| formula | space group | case | theory | remark | result |
|---|---|---|---|---|---|
| vacant O site near the interface of (001)-oriented monoclinic ZrO2 on amorphous SiO2 | - | 2.6 Å into the monoclinic ZrO2 from interface 2, at a site bonded to 4 Zr | HISS | one site in one model; the same calculation in HSE06 missed its lab check | E_t − E_V (+2/+1, m-ZrO2) 4.38 eV; E_t − E_V (+1/0, m-ZrO2) 4.59 eV |
| bare W(110) | - | C atom (in CH3; bonded to 3 H, and to 3 W of the surface) of the adsorbed product of the step AlMe2(OiPr) → AlMe(OiPr)* + Me*, coverage 0.88 per nm² | r²SCAN ΔSCF on r²SCAN+rVV10 geometries | its lab check passed, but had no case like this; the product may have lower forms | C 1s core-level binding energy (CLBE, Fermi-level reference, aligned to one measured peak) 284.48 eV |
| MoB | I41/amd | - | r²SCAN with spin–orbit coupling + Boltzmann transport | the same calculation in r2SCAN missed its lab check | electron-phonon resistivity at 673 K along [100] 32.9 μΩ-cm; ρ_c(673 K), phonon-limited 45.2 μΩ-cm; phonon-limited electrical resistivity at 673 K, averaged over directions 36.2 μΩ-cm |
| cyclo[C(CH3)(Si)CHCHCHCH] adsorbed on a Sc/Si-terminated ScSi(010) slab (axes c < a < b) | - | - | rev-vdW-DF2 | this method missed its lab check; some starts fell apart, so it may be short-lived | formation energy E_f with respect to gaseous CH4, SiH4 and H2 5.29 eV |
| reaction Ru(Cp)* + O* → Ru* + cyclo[CH(O)CHCHCHCH]* on Ru(10-15) | - | - | harmonic transition-state theory on optB88-vdW//rev-vdW-DF2 | the same calculation in rev-vdW-DF2 missed its lab check on barriers; an adsorbate's ring lies on the surface, and has nearly left its metal; the saddle is only one stage's, and another may be higher; the barrier may be far too high, as the path may not begin at the reactant's lowest pose; DFT didn't follow the whole path | log10 of the forward rate constant in site⁻¹ s⁻¹ at 200 °C and unit coverages -12.0; log10 of the forward rate constant in site⁻¹ s⁻¹ at 300 °C and unit coverages -7.6; log10 of the forward rate constant in site⁻¹ s⁻¹ at 400 °C and unit coverages -4.6 |
| Ta(NtBu)(NEt2)3 adsorbed on Ge(100)-(2×1), with one OH and one H on each dimer, and every OH on the same side of the row | - | coverage 0.39 per nm², reacted: TaC16H40N4 (with H from the surface, on O) | rev-vdW-DF2//r²SCAN+rVV10 | not checked against measurements; other products may be lower | energy of reactive adsorption from the gas phase, negative for exothermic adsorption -1.63 eV |
| an O vacancy with added S near the interface of amorphous HfO2 on amorphous In3GaZn2O8 | - | 0.5 Å into the amorphous In3GaZn2O8 from interface 1 | DFT-HSE06 | one site in one model; the glass itself may hold the carrier; includes a wider rearrangement of the stack; this method missed its lab check | (+6/0) charge transition level above the a-In3GaZn2O8 VBM 1.58 eV |
| reaction Zr(CH3)Cp2* → Zr(CH3)(Cp)* + (Cp)* on Al-terminated D023-ZrAl3(110) | - | - | r²SCAN+rVV10//rev-vdW-DF2 | the same calculation in rev-vdW-DF2 missed its lab check; the barrier may be far too high, as the path may not begin at the reactant's lowest pose | forward barrier E_a,fwd, referenced to the adsorbed reactant 0.82 eV |